CsF5Pb2 (I4/mmm) / r2SCAN+rVV10 / layer electron affinity 1.30 eV / layer thickness between outermost nuclei 4.59 Å / layer strain when freed -0.4 % / layer spacing in the crystal 6.73 Å / shortest contact between layers 2.95 Å
GdPS (Pnma), (001) surface, ending in S over S and Gd / DFT (r2SCAN) / outer atoms move out from slab middle (S) 0.05 Å
Hg2Sr (Imma), (101) facet, top layer Sr, then 2 Hg / DFT (r2SCAN) / outer atoms move out from slab middle (Sr) -0.42 Å
CaB4O7 (Pmn21), interstitial Ca / r2SCAN with HSE06 band edges (remark: further charges may be stable) / unpaired electrons (charge +2) 0.00 / unpaired electrons (charge +1) 1
SrMoO4 (P21/c), Cl on O's site, site 4e at 0.34 0.6 0.01 / r2SCAN with HSE06 band edges (remark: further charges may be stable) / emission width at 300 K (hole capture at charge 0) 0.68 eV
AlAsCdSe (R3m), substitutional Mg on the Al site (Mg_Al), in the growth that favours it most / r2SCAN+rVV10 with HSE06 band edges / formation energy with Fermi level at valence band top (charge 0) 1.76 eV / formation energy with Fermi level at valence band top (charge -1) 1.83 eV
CdCu2Se2SiTe2 (Fmm2), (111) facet, top layer a half layer of Cd, then Se, from the bulk band edges / r2SCAN+rVV10 / electron affinity 4.53 eV
ordered AlSb0.125As0.875 (F-43m), substitutional Si on the Al site (Si_Al), site 16e at 0.13 0.13 0.13, in the growth that favours it most / r2SCAN with HSE06 band edges / formation energy with Fermi level in mid gap 0.56 eV
ordered AgGaTe1.5S0.5 (C2), (110) facet, top layer Ag, then Te, from the bulk band edges / r2SCAN+rVV10 / electron affinity 4.14 eV
Ba2MgC6O6N6 (R-3), (0001) surface, ending in Ba over C3O3N3, from the bulk band edges / hybrid DFT (HSE06) / electron affinity 0.41 eV
Cd3O2S (Cc), S vacancy (V_S), in the growth that favours it most / r2SCAN with HSE06 band edges (remark: further charges may be stable) / formation energy with Fermi level at valence band top (charge +2) -1.88 eV / formation energy with Fermi level at valence band top (charge +1) -0.79 eV / formation energy with Fermi level at valence band top (charge 0) 0.34 eV
V1.5Ti0.5GaC (P63/mmc), random alloy / DFT (r2SCAN) / formation energy -0.65 eV per atom